Computed values

Q: What does HSE06 ΔSCF on r2SCAN geometries give for an O atom (neighbours Zn at 1.96 Å (which has 4 O), Zn at 2.01 Å (4 O), Zn at 2.04 Å (4 O), In at 2.17 Å (3 O); 2.91 Å from the defect) at an O vacancy (charge 0; the missing O was bonded to 2 In and 2 Zn; nearest metals In at 1.7 Å, Zn at 1.9 Å, Zn at 2.1 Å, In at 2.9 Å and Zn at 3.2 Å) in amorphous In-Zn oxide (In:Zn = 1:5) (remark: not checked against measurements; a learned potential made the glass; it may ionize in a larger cell)?
A: The ΔE_B(O 1s) with respect to the pristine-film O average is -0.44 eV.

Q: What does r2SCAN give for one impact of a neutral 50 eV Ar atom on bare Si(100), with buckled dimers (p(2×2)) (incident along the normal, on a line that passes 1.31 Å from Si 0.7 Å below the top and 0.90 Å from Si 1.4 Å below the top, slab at 0 K, at the moment of the greatest force on the projectile) (remark: not checked against measurements; one trajectory, not a mean)?
A: The potential energy with respect to the substrate at rest and the projectile at infinite separation is 19.75 eV.

Task: estimate the r2SCAN result for Hf on La's site next to a vacancy of O in hexagonal La2O3 (P-3m1) (charge +3, on the O site with 4 La at 2.37 to 2.45 Å).
Answer: O Bader charge (mean of 2 atoms, 1.8 Å from defect centre) -1.38 e, Q_O (Bader, single atom at r = 1.9 Å from the defect centre) -1.38 e, O Bader charge (mean of 3 atoms, 3.1 Å from defect centre) -1.41 e, Q_La (Bader, single atom at r = 3.1 Å from the defect centre) 2.08 e, La Bader charge (mean of 2 atoms, 3.2 Å from defect centre) 2.08 e and O Bader charge (mean of 3 atoms, 3.9 Å from defect centre) -1.43 e

Task: estimate the r2SCAN+rVV10 result for the reaction Sb(CH3)3(g) → Sb(CH3)2* + CH3* (dissociative adsorption; Sb(CH3)2 goes to the P atom and CH3 to the In atom) at two bonded surface atoms (bare In and bare P) on bare (110) face of InP (lateral cell size 1.47 nm²).
Answer: new Sb-P bond length in the product 2.54 Å and new C-In bond length in the product 2.17 Å